NaMn(SCN)₃·3H₂O (space group No. 147)
functional: r2SCAN+rVV10
largest local spin moment inside an integration sphere: 4.04 Bohr magnetons

Cr₂VSi (space group No. 131)
functional: DFT-r2SCAN
largest local spin moment inside an integration sphere: 0.53 Bohr magnetons

CuCo (space group No. 164)
functional: DFT-r2SCAN
largest local spin moment inside an integration sphere: 1.94 Bohr magnetons

SnTi₂Hf (space group No. 123)
functional: DFT-r2SCAN
largest local spin moment inside an integration sphere: 0.83 Bohr magnetons
energy difference E_non-AM − E_AM between the most stable non-altermagnetic and altermagnetic orders: -57 meV per magnetic atom

Sr2MnCu3Ge4 (space group P-4m2)
functional: DFT-r2SCAN
largest local spin moment inside an integration sphere: 3.68 Bohr magnetons

CrAlMgO₄ spinel (space group No. 74)
functional: r2SCAN+U
largest local spin moment inside an integration sphere: 2.44 Bohr magnetons
energy difference E_non-AM − E_AM between the most stable non-altermagnetic and altermagnetic orders: -1.2 meV per magnetic atom

BaYAl (space group Cmcm)
functional: r2SCAN+rVV10
largest local spin moment inside an integration sphere: 0.05 Bohr magnetons

FeLaN₃ (space group No. 12)
functional: DFT-r2SCAN
largest local spin moment inside an integration sphere: 1.79 Bohr magnetons